We ran r2SCAN on r2SCAN+rVV10 geometries on a C atom (in a molecule with no bond to the surface; bonded to H and 2 C) of intact adsorbed acetylacetone (enol) on α-cristobalite SiO2(101) with 4.9 Q³ silanols/nm² (surface coverage 0.61 nm⁻²) and found that its Bader charge of C (ground state) is 0.13 e, its Bader charge of C (with the core hole, counting its charge) is -1.27 e and its adsorbate's gain of Bader electrons with the core hole (which overstates the charge transfer) is 0.08.

We ran r2SCAN+rVV10 on SiH(NMe2)3 adsorbed on amorphous InGaZnO4 with 6.9 OH per nm² (intact molecule, surface coverage 0.86 nm^-2) (remark: not checked against measurements; one small patch, and a learned potential made the glass; the surface is metastable, as it has a lower form; at best metastable, as a reacted form is lower in r2SCAN+rVV10) and found that its adsorption energy (negative if bound) is -1.23 eV.